DFT results

cubic Li2IrIn (F-43m, cubic) was studied in r2SCAN, where its maximum zone-center phonon frequency without the nonanalytic correction equals 384 cm⁻¹, its frequency of the lowest-lying optical mode equals 149 cm⁻¹ and its RMS phonon frequency equals 253 cm⁻¹. orthorhombic AlOCl (Pca21, orthorhombic) was studied in r2SCAN+rVV10, where its maximum zone-center phonon frequency without the nonanalytic correction equals 780 cm⁻¹, its phonon frequency ω of the strongest Raman-active mode with 120 < ω < 400 cm⁻¹ equals 227 cm⁻¹, its dS/dΩ of the strongest Raman line within 120–400 cm⁻¹ equals 46.2 10⁻⁹ per cm and steradian, its differential Raman cross-section per unit volume summed over all non-LO lines between 120 and 400 cm⁻¹ equals 92.8 10⁻⁹ per cm and steradian and its integrated intensity of the strongest Raman peak between 120 and 400 cm⁻¹ relative to the whole spectrum equals 23 %. Within r2SCAN, tetragonal KAl(CN2)2 (I-42d, tetragonal) is found to have a maximum zone-center phonon frequency without the nonanalytic correction of 2161 cm⁻¹, a phonon frequency ω of the strongest Raman-active mode with 120 < ω < 400 cm⁻¹ of 185 cm⁻¹, a dS/dΩ of the strongest Raman line within 120–400 cm⁻¹ of 56.3 10⁻⁹ per cm and steradian, a differential Raman cross-section per unit volume summed over all non-LO lines between 120 and 400 cm⁻¹ of 147.1 10⁻⁹ per cm and steradian and an integrated intensity of the strongest Raman peak between 120 and 400 cm⁻¹ relative to the whole spectrum of 17 %. Within r2SCAN, hexagonal Sr3GaN3 (P63/m, hexagonal) is found to have a maximum zone-center phonon frequency without the nonanalytic correction of 593 cm⁻¹, a wavenumber of the most intense infrared absorption band of 379 cm⁻¹, a relative contribution of the strongest band to the total infrared intensity of 44 %, an IR intensity of the strongest mode of 2532 km/mol per formula unit and a ΣI_IR/V (all modes) of 42.99 km/mol per Å³.